Simulation summary

With PBE0, we obtain for Li2BeOF2 in R3m a computed smallest direct gap of 10.15 eV, a theoretical density of 2.84 g cm⁻³ and an energy relative to competing phases of 25 meV/atom. Calculations on the Cr-Ir compound CrIr3 in Pm-3m (spin polarization neglected) with GGA-PBE yield an E_form of -0.18 eV/atom.